a Si dangling bond (backed by three O) near the interface of SiO2 on Si(001) under 1.5% biaxial tension, 3.6 Å into the amorphous SiO2 from interface 2 by HSE (remark: one site in one model; shallow levels aren't counted) -> defect charge stable across the Si bandgap 0.00 e